With r²SCAN+rVV10, we obtain for K$_{2}$S$_{2}$ in P-62m, hexagonal a shear modulus μ of 11 GPa and a tensile modulus of 28 GPa.

With r²SCAN+U, we obtain for Ni2Co(PO4)2 in P21 a shear modulus μ of 57 GPa and a tensile modulus of 145 GPa.